First-principles data

## BaTb2S4 (Pnma), (001) surface, ending in S over BaS
r2SCAN+rVV10 results
outward displacement of the outermost S atoms relative to the slab centre: -0.11 Å

## Ba₃Ta₄O₁₂ (110) surface (Im-3m), top layer half a layer of Ba₂Ta₂O₂, then 4 O
DFT-r2SCAN results
outward displacement of the outermost Ta atoms relative to the slab centre: -0.48 Å
outward displacement of the outermost Ba atoms relative to the slab centre: 0.15 Å
outward displacement of the outermost O atoms relative to the slab centre: 0.85 Å

## Cu₂GaAlSe₄ (102) surface (I-42m), top layer Cu₂GaAlSe₄, then Cu₂GaAlSe₄
DFT-r2SCAN results
outward displacement of the outermost Ga atoms relative to the slab centre: -0.59 Å
outward displacement of the outermost Al atoms relative to the slab centre: -0.69 Å
outward displacement of the outermost Cu atoms relative to the slab centre: -0.55 Å

## SiB6 (R-3m), (10-14) surface, ending in B over 2 B
DFT-r2SCAN results
outward displacement of the outermost B atoms relative to the slab centre: -1.19 Å

## Y4CrOS6 (Pmn21), (010) surface, ending in 2 S over Y and YO
DFT-r2SCAN results
outward displacement of the outermost S atoms relative to the slab centre: -0.05 Å

## PdAsSe (100) surface (P2₁3), top layer AsSe, then Pd
DFT-r2SCAN results
outward displacement of the outermost Se atoms relative to the slab centre: 0.03 Å
outward displacement of the outermost As atoms relative to the slab centre: -0.02 Å

## alpha-MgSO₄ (110) surface, top layer half a layer of Mg, then O
DFT-r2SCAN results
outward displacement of the outermost Mg atoms relative to the slab centre: -1.10 Å

## BaTl₂ (10-12) surface (P6₃/mmc), top layer Tl, then Tl and 2 Ba
DFT-r2SCAN results
outward displacement of the outermost Tl atoms relative to the slab centre: -0.70 Å

## wurtzite-stannite Ag₂HgSnSe₄ (110) surface, top layer HgSe, then AgSe
r2SCAN+rVV10 results
outward displacement of the outermost Hg atoms relative to the slab centre: -0.70 Å
outward displacement of the outermost Se atoms relative to the slab centre: 0.10 Å

## RhH (110) surface (Fm-3m), top layer half a layer of RhH, then RhH
DFT-r2SCAN results
outward displacement of the outermost Rh atoms relative to the slab centre: -0.20 Å
outward displacement of the outermost H atoms relative to the slab centre: -0.21 Å

## orthorhombic Ba2SiO4 (Pnma), (101) surface, ending in 2 O over Ba
DFT-r2SCAN results
outward displacement of the outermost O atoms relative to the slab centre: -0.21 Å

## K₄Mo₂O₆S₂·3H₂O (10-1) surface (C2/c), top layer K, then S
DFT-r2SCAN results
outward displacement of the outermost K atoms relative to the slab centre: -0.69 Å

## UTe₄Br₅ (001) surface (P-1), top layer Br, then Te
r2SCAN+rVV10 results
outward displacement of the outermost Br atoms relative to the slab centre: 0.04 Å

## Fe2CoGa (F-43m), (100) surface, ending in half a plane of FeGa over FeCo
DFT-r2SCAN results
outward displacement of the outermost Fe atoms relative to the slab centre: -0.16 Å
outward displacement of the outermost Ga atoms relative to the slab centre: -0.14 Å

## PuIn₃ (111) surface (Pm-3m), top layer PuIn₃, then PuIn₃
DFT-r2SCAN results
outward displacement of the outermost In atoms relative to the slab centre: 0.04 Å
outward displacement of the outermost Pu atoms relative to the slab centre: 0.02 Å

## PuIr2Si2 (P4/nmm), (100) surface, ending in PuIr2Si2 over PuIr2Si2
DFT-r2SCAN results
outward displacement of the outermost Pu atoms relative to the slab centre: -0.05 Å
outward displacement of the outermost Si atoms relative to the slab centre: 0.07 Å

## BaNiZrS3 (Cmcm), (100) surface, ending in BaNiZrS3 over BaNiZrS3
DFT-r2SCAN results
outward displacement of the outermost Ba atoms relative to the slab centre: 0.49 Å
outward displacement of the outermost Ni atoms relative to the slab centre: -0.46 Å
outward displacement of the outermost Zr atoms relative to the slab centre: -0.17 Å

## YCuS2 (P212121), (011) surface, ending in Cu over S
DFT-r2SCAN results
outward displacement of the outermost Cu atoms relative to the slab centre: -1.35 Å

## CsSbSe2 (P21/c), (010) surface, ending in half a plane of Se over Sb, Se, Cs, Cs, Se, Sb, 2 Se and Sb
r2SCAN+rVV10 results
outward displacement of the outermost Se atoms relative to the slab centre: -0.10 Å

## VRh₂Zn (001) surface (Pmmm), top layer half a layer of Zn, then Rh
DFT-r2SCAN results
outward displacement of the outermost Zn atoms relative to the slab centre: -0.10 Å

## ZrPtGe (100) surface (Pnma), top layer Zr, then Pt
DFT-r2SCAN results
outward displacement of the outermost Zr atoms relative to the slab centre: -0.30 Å

## NbSbF₁₀ (001) surface (P-1), top layer F, then F
r2SCAN+rVV10 results
outward displacement of the outermost F atoms relative to the slab centre: -0.05 Å

## InAlS₃ (010) surface (Cmc2₁), top layer S, then S and Al
r2SCAN+rVV10 results
outward displacement of the outermost S atoms relative to the slab centre: -0.01 Å

## C₁₄H₁₀Li₂O₆ (10-3) surface (P2₁/c), top layer H (out of C₂H₂O), then H (out of C₂H₂), C (out of C₂H₂O₄), half a layer of C₂H₂, C, O (out of C₂H₂O), LiC, C₂H₂ (out of C₂H₂O), C₄H₄O₄ (out of C₆H₆O₄), C, C₂HO (out of C₂H₂O) and LiC
r2SCAN+rVV10 results
outward displacement of the outermost H atoms relative to the slab centre: 0.13 Å

## LaSn (010) surface (Cmcm), top layer La, then Sn
DFT-r2SCAN results
outward displacement of the outermost La atoms relative to the slab centre: -0.12 Å

## Rb₂ZnI₄ (011) surface (P2₁/m), top layer Rb, then I
r2SCAN+rVV10 results
outward displacement of the outermost Rb atoms relative to the slab centre: -0.34 Å

## Y₆In₂N (110) surface (Fm-3m), top layer 2 Y, then Y₂In₂N
DFT-r2SCAN results
outward displacement of the outermost Y atoms relative to the slab centre: -0.04 Å

## Ag2TeO4 (C2/c), (10-2) surface, ending in O over O, O and 2 O
DFT-r2SCAN results
outward displacement of the outermost O atoms relative to the slab centre: 0.03 Å

## La₄AsS₃ (101) surface (I4/mmm), top layer half a layer of LaS, then LaS and LaAs
r2SCAN+rVV10 results
outward displacement of the outermost S atoms relative to the slab centre: 0.04 Å
outward displacement of the outermost La atoms relative to the slab centre: -0.17 Å

## Y₃Si (001) surface (Pnma), top layer 2 Y, then Y
DFT-r2SCAN results
outward displacement of the outermost Y atoms relative to the slab centre: -0.12 Å

## Hf₄TaC₅ (10-11) surface (R-3m), top layer half a layer of C, then Hf, C, Hf, C and Ta
DFT-r2SCAN results
outward displacement of the outermost C atoms relative to the slab centre: -0.14 Å

## BaGa₂Se₄ (011) surface (Cccm), top layer 2 Se, then BaGa₂
r2SCAN+rVV10 results
outward displacement of the outermost Se atoms relative to the slab centre: 0.05 Å